According to r2SCAN meta-GGA, Lu4O5 [C2/m] has a mean atomic volume of 14.6 Å³/atom.
According to r²SCAN+rVV10, VMnSe3F [Cm, no. 8] has a mean atomic volume of 19.4 Å³/atom.
According to r2SCAN meta-GGA, zirconium palladium boride (ZrPdB) [P-3m1, no. 164] has a mean atomic volume of 14.1 Å³/atom.
According to r²SCAN+rVV10, Cu3P [Cmcm] has an E_form of -0.01 eV per atom. Experiment gives Cu3P (P63cm) a formation enthalpy of -36.2 kcal/mol (298 K).
At the r²SCAN+rVV10 level, bismuth magnesium tin oxide (Bi2MgSnO8) [Imm2, no. 44] shows a shear modulus μ of 73 GPa and a tensile modulus of 188 GPa.
According to r²SCAN+U, Ge2MoO6 [C2/c, no. 15] has a shear modulus μ of 50 GPa and a tensile modulus of 125 GPa.
At the r2SCAN meta-GGA level, ordered Zr0.5Ti0.5CrGe [P-62m, no. 189] shows a shear modulus μ of 88 GPa and a tensile modulus of 214 GPa.
According to r²SCAN+rVV10, ScHf3C3N9 [P21, no. 4] has an E_form of -1.13 eV per atom.
At the HSE06 hybrid DFT level, BeAlBO4 [Pnma] shows a computed E_g of 9.32 eV.
According to r²SCAN+rVV10, scandium tungsten telluride (Sc2WTe5) [P1, no. 1] has a mean atomic volume of 28.6 Å³/atom.
According to r2SCAN meta-GGA, BaAgZnO3 [Pmm2] has a total magnetic moment per atom of 0.00 Bohr magnetons per atom.
According to HSE06 hybrid DFT, CuRbGe2Te3 [P63/m, no. 176] has a computed smallest direct gap of 0.73 eV and a computed electronic band gap E_g with SOC included of 0.73 eV.
According to r2SCAN meta-GGA, the Zr-Co-Rh compound ZrCo4Rh5 [P4/m, no. 83] has an E_form of -0.19 eV per atom.
At the r2SCAN meta-GGA level, CaSiO3 (11-20) [R-3, no. 148] shows a surface energy γ of 1.03 J m⁻².
At the r2SCAN meta-GGA level, magnesium iron indium nitride (Mg3FeInN4) [P-42m, no. 111] shows a computed smallest direct gap of 1.18 eV.
According to r²SCAN+rVV10, the (010) facet of cesium barium telluride (Cs2BaTe2) [Ibam, no. 72] has a VBM depth below vacuum of 4.14 eV.
At the r²SCAN+U level, strontium vanadium oxide (Sr3VO5) [P4/nbm, no. 125] shows a mean atomic volume of 14.2 Å³/atom.
At the r2SCAN meta-GGA level, strontium vanadium antimonide (Sr5VSb4) [Cmc21, no. 36] (remark: the magnetic order is undecided) shows a maximum local magnetic moment of 2.43 μB, a magnetisation μ_0M of 0.09 T, a spin polarization ratio at the Fermi energy (absolute value) of 100 % and an energy change from FM to the most stable non-FM ordering of 3 meV per magnetic atom.
According to r²SCAN+rVV10, barium bismuth oxide (Ba5Bi2O2) [P4/mmm, no. 123] has a ρ of 6.19 g/cm3, an E_compound − E_competing phases of 42 meV per atom and an E_coh of 4.37 eV per atom.
At the r2SCAN meta-GGA level, MnCo2Si2 [C2/m] shows a computed E_g of 0.00 eV.
At the r²SCAN+U+rVV10 level, CoSnF4 [P21/c] shows a computed E_g of 3.51 eV.
According to r2SCAN meta-GGA, molybdenum manganese carbide (MoMn2C2) [Cmcm, no. 63] has a computed E_g of 0.00 eV.
At the GGA-PBEsol level, Ti2Co2NiCuIn2 [P-4m2] shows a bulk modulus K of 161 GPa.
At the r²SCAN+rVV10 level, Co3AsP [Fd-3m, no. 227] shows an E_form of -0.15 eV per atom.
At the r²SCAN+rVV10 level, ScAsF8 [C2/c, no. 15] shows a computed smallest direct gap of 6.14 eV.
At the r2SCAN meta-GGA level, Pt2SiAs [P21/m, no. 11] shows a bulk modulus K of 153 GPa.
At the r²SCAN+rVV10 level, VSiSe3 [R-3, no. 148] shows a total magnetic moment per atom of 0.00 Bohr magnetons per atom.
At the r2SCAN meta-GGA level, calcium cadmium selenide (CaCdSe2) [P2/m, no. 10] shows a ρ of 4.71 g/cm3, an E_compound − E_competing phases of 107 meV per atom and an E_coh of 3.49 eV per atom.
At the PBEsol+DMFT at 600 K with a fixed double counting, paramagnetic level, the Fe-Co-Ni compound Fe5Co3Ni2 [P2/m, no. 10] shows an E_g (DMFT, paramagnetic) of 0.0 eV, a largest unscreened (instantaneous) local moment along one axis within DMFT of 2.68 μB and a largest dynamically screened local magnetic moment along a single axis in the paramagnetic phase (DMFT) of 2.40 μB.
According to r²SCAN+rVV10, YRuO6Cl [P-1, no. 2] has a ρ of 3.62 g/cm3, an E_compound − E_competing phases of 109 meV per atom and an E_coh of 4.77 eV per atom.
At the r²SCAN+rVV10 level, calcium phosphide (Ca5P3) [Pnma, no. 62] (remark: the magnetic order is undecided) shows a maximum local magnetic moment of 0.08 μB and a magnetisation μ_0M of 0.06 T.
At the r²SCAN+rVV10 level, NiN2O2F4 [C2/m, no. 12] (remark: the magnetic order is undecided) shows a maximum local magnetic moment of 1.69 μB, a magnetisation μ_0M of 0.23 T and an energy change from FM to the most stable non-FM ordering of 0.0 meV per magnetic atom.